Simulation summary

1. CeB6 (cerium boride) in Pm-3m: revPBE E_form -0.52 eV atom⁻¹ [experiment: formation enthalpy -351.6 kJ/mol (298 K)]
2. PbCuAsS3 in Pmn21: SCAN E_form -0.37 eV atom⁻¹